Calculated properties

* OH-covered a-SiO2 with 4.1 OH nm⁻², reaction O-H* + O-Hf(NEtMe)3* → (O)2Hf(NEtMe)2* + HNEtMe (later ligand exchange; following O-H* + Hf(NEtMe)4 → O-Hf(NEtMe)3* + HNEtMe; the grafted Hf is bonded to one O of the surface), 1.45 nm² cell: r2SCAN+rVV10 (remark: one patch of a glass that a learned potential made) Bader charge on the reacting O atom in the transition state -1.55 e, Bader charge on the reacting H atom in the transition state 0.57 e, Bader charge on the reacting Hf atom in the transition state 2.46 e, Bader charge on the reacting N atom in the transition state -1.26 e
* amorphous HfO2 with 6.7 OH per nm², reaction O-H* + Ru(tmm)(CO)3 → O-Ru(CO)3(tmm·H)* (Ru(tmm)(CO)3 = tricarbonyl(trimethylenemethane)ruthenium) at a full inhibitor layer of (dimethylamino)trimethylsilane (bound by SiMe3(NMe2) + H* → SiC3H9* + C2H7N; 2.5 per nm²), less one molecule per cell,, 1.19 nm² cell: r2SCAN+rVV10 (remark: one patch of a glass that a learned potential made) Bader charge on the reacting O atom in the transition state -1.31 e, Bader charge on the reacting H atom in the transition state 0.25 e, Bader charge on the reacting Ru atom in the transition state 0.98 e, Bader charge on the reacting C atom in the transition state -0.19 e
* amorphous Al2O3 film surface with an areal OH density of 7.2/nm², reaction [C4H10O3P]* + Ru(tmm)(CO)3 → [C4H10O3P]Ru(tmm)(CO)2* + CO (Ru(tmm)(CO)3 = tricarbonyl(trimethylenemethane)ruthenium) at a full inhibitor layer of butylphosphonic acid (bound by BuPO3H2 + OH* → PC4H10O3* + H2O; 5.4 per nm²), less one molecule per cell,, 1.11 nm² cell: r2SCAN+rVV10 (remark: one patch of a glass that a learned potential made; the reference layer relaxed to a lower form; the slab has a lower form) Bader charge on the reacting O atom in the transition state -1.41 e, Bader charge on the reacting Ru atom in the transition state 0.84 e, Bader charge on the reacting C atom in the transition state 1.14 e